Task: estimate the r2SCAN result for Sc2ZrRu5B2 (P4/mbm).
Answer: electronic density of states at the Fermi level N(EF) 0.65 per eV per atom

Q: What does r2SCAN give for AmLiCl₄ (I4₁/a)?
A: The mean atomic volume is 23.6 A^3/atom.